LC-ωPBE-D3(BJ)/SMD//B3LYP-D4 run on Mo–O bond cleavage in MoO2(OH)-OMoO2OH (a cluster model of MoO3) by HF in aqueous solution, pathway other than the lowest located, new ligand first coordinates at the metal center, 6 additional waters treated explicitly, 1 molar etchant (remark: this method missed its lab check; the metal has fewer neighbors than in many solids, so may react far more easily than its film; the metal may hold too few waters; ωB97M-V's barriers on metals are below measured ones; forms with a further bridge, which can be much lower, were left out) finished: Gibbs free energy barrier at 25 °C (largest rise from the reactants or any preceding minimum) = 53.2 kJ mol⁻¹
r2SCAN meta-GGA run on S diffusion along the Σ7 (321)[-111] symmetric tilt grain boundary in fcc Cu (remark: this method missed its lab check) finished: excess energy of S on a substitutional site over the most favorable S configuration there = 0.00 eV, relative energy of the substitutional S–vacancy pair on Cu sites, referenced to the most stable S state there = 0.29 eV, relative stability of the S interstitial/interstitialcy (energy above the lowest-energy S state there) = 0.46 eV
r2SCAN+rVV10 run on one B atom on free-standing single-layer 1H-MoS2 with an opposite-face S divacancy of minimal separation, at the transition state for permeation (remark: bonds of the sheet break open) finished: highest harmonic normal-mode frequency of the guest with all host atoms fixed = 827 1/cm, harmonic wavenumber ν̃ of the 2nd highest guest mode (rigid membrane) = 700 1/cm, 3rd highest normal-mode wavenumber of the guest with the substrate frozen, imaginary modes negative = -365 1/cm
RPBE on rescaled r2SCAN geometries run on OsAl intermetallic (Pm-3m), freestanding (100) thin film (t = 0.75 nm), 5 atomic planes, top and bottom surfaces terminated by aluminum (remark: this method missed its lab check on elements' work functions) finished: electron work function = 2.99 eV
LAK on r2SCAN geometries run on Zn2SnO4 (P4122) with Zr replacing 6.25% of the Zn atoms, i.e. 1.5×10²¹ Zr atoms per cm³, ordered neutral dopants, site CN = 6 (O neighbors), undoped-host lattice (r2SCAN), site sym. 2, w/o SOC (remark: not checked against measurements; another form is close in energy, and other methods may prefer it) finished: height of the Fermi level above the conduction band bottom for rigid-band doping of the pure crystal to the same free-electron density = 1.902 eV, N(E_F) of the undoped host with rigid bands filled to the same electron concentration = 3.5e+21 per eV per cm³
r2SCAN meta-GGA run on R3m-structured InGaZnO4 with 7.7×10²⁰ Y atoms per cubic centimeter in place of 6.25% of its Zn atoms, crystalline, separate Ga and Zn layers, periodic dopants (q = 0), undoped r2SCAN cell, w/o SOC (remark: the same calculation in HSE06 missed its lab check) finished: rigid-band blue shift of the absorption edge of the undoped host at the same electron density = 1.005 eV, optical mass m_opt of the unperturbed host bands filled to the same electron concentration = 0.391 m_e, unscreened plasma energy of the undoped host in the rigid-band approximation at the same electron concentration = 1.64 eV
binary-encounter-Bethe (BEB) theory on G0W0 levels//ωB97X-D3(BJ) run on gaseous RuF2, name: ruthenium difluoride (remark: not checked against measurements) finished: total electron-impact ionization cross section Q_ion(100 eV) = 7.77 Å², total electron-impact ionization cross section Q_ion(200 eV) = 6.87 Å², total electron-impact ionization cross section Q_ion(500 eV) = 4.43 Å², total electron-impact ionization cross section Q_ion(1000 eV) = 2.79 Å²
optB88-vdW//rev-vdW-DF2 run on Al(acac)(CH3) adsorbed on Al/Cu-terminated η2-CuAl(001) (axes b < c < a), acac: acetylacetonate (remark: the same calculation in rev-vdW-DF2 missed its lab check) finished: formation energy taking Al(s), CH4(g), H2O(g) and H2(g) as the reference states = 1.44 eV
r2SCAN meta-GGA run on amorphous In-Zn-O with In:Zn = 1:3, O atom (bonded to 2 In and 2 Zn; 2.06 Å from the defect) at interstitial H (charge -1; as a hydroxyl; nearest metals Zn at 2.5 Å, Zn at 2.6 Å, Zn at 2.7 Å, Zn at 2.7 Å and In at 2.9 Å) (remark: such values missed their lab check; a learned potential made the glass; it may ionize in a larger cell; metals trap two of the electrons, and in HSE06 such forms are almost never as stable as charge +1; includes a lasting rearrangement of the glass) finished: ¹⁷O quadrupolar coupling constant C_Q = -2.20 MHz, EFG asymmetry parameter η = 0.66
LAK on r2SCAN geometries run on non-crystalline In–Ga–Zn oxide with [In]:[Ga]:[Zn] = 4:1:1, O atom (bonded to 3 In at 2.00 to 2.15 Å), undefected host, quenched structure no. 7 (remark: such values missed their lab check; a learned potential made the glass) finished: ¹⁷O quadrupolar coupling constant C_Q = 3.46 MHz
r2SCAN+rVV10 with HSE06 band edges + a hydrogenic model with r2SCAN's band mass run on trigonal Te (P3121), interstitial K, in the growth that favours it most, with chemical potentials relative to the elements of -2.17 eV for K (remark: an unsure finite-size correction; a lower state may be missing; not converged with the cell's size; not checked against measurements) finished: formation energy E_f of the defect with charge 0 for a Fermi level at the top of the valence band = 2.20 eV
LAK on r2SCAN geometries run on amorphous In-Ga-Zn oxide (In:Ga:Zn = 5:1:6), Zn atom (bonded to 5 O; to 6 O without the defect; 2.67 Å from the defect) at an O vacancy holding one H (charge +1; as H on metal; the missing O was bonded to 2 In and 2 Zn; nearest metals In at 1.8 Å, In at 2.1 Å, Zn at 2.4 Å, Zn at 2.7 Å and Zn at 2.9 Å) (remark: such values missed their lab check; a learned potential made the glass; includes a lasting rearrangement of the glass) finished: nuclear quadrupole coupling constant C_Q of ⁶⁷Zn = -20.7 MHz
harmonic transition-state theory on r2SCAN+rVV10//rev-vdW-DF2 run on elementary step C2H2* + O* → CHC* + OH* on Rh(100) (remark: the same calculation in rev-vdW-DF2 missed its lab check on barriers) finished: log10 of the forward reaction rate per site in s⁻¹ at unit coverages and 200 °C = -0.6, log10 of the forward reaction rate per site in s⁻¹ at unit coverages and 300 °C = 1.7, log10 of the forward reaction rate per site in s⁻¹ at unit coverages and 400 °C = 3.4, log10 of the backward rate constant in site⁻¹ s⁻¹ at 300 °C and unit coverages = 1.8
r2SCAN+rVV10 run on H:Si(001)-2×1, reaction Ga(CH3)3(g) + H* → Ga(CH3)2* + CH4(g) (exchange with a surface group; the two bonds swap partners) at a surface Ge atom next to Si, in-plane supercell area of 2.36 nm² (remark: its k-points omit Γ, so the gap may be too wide) finished: vacuum-referenced highest occupied level of the unreacted slab = -5.38 eV, energy of the slab's lowest unoccupied state relative to the vacuum level before reaction = -3.39 eV, highest occupied level of the slab relative to the vacuum level after the reaction and removal of any gaseous product = -5.20 eV
r2SCAN+rVV10 run on Nb2O5 (amorphous), reaction Nb-O + HF → Nb-F + H-O of one molecule with one Nb-O bond, at the saddle point for breaking a typical 2 Å bond between the Nb under attack (6 O neighbors) and the leaving O (2 Nb neighbors, bond angle 163°) (remark: a learned potential made the glass; other bonds change too; the attacked bond doesn't fully break) finished: Bader charge on Nb at the site of attack = 2.83 e, Bader charge on the leaving O atom = -1.23 e, Bader charge of the fluorine from the molecule = -0.76 e, Bader charge on the transferred H atom = 0.68 e
HSE06 hybrid DFT run on Ga vacancy containing 2 extra H near the interface of an amorphous Al2O3 film on amorphous InGaZnO4, at a depth of 2.2 Å in amorphous InGaZnO4 from interface 1 (remark: one site in one model; an unsure charge correction; the passivant doesn't stay bonded at the defect; includes a wider rearrangement of the stack; not checked against measurements) finished: H binding energy, positive when bound, referenced to 2 separate H_i 4.7 Å into a-InGaZnO4, E_F at the CBM of a-InGaZnO4 = 1.03 eV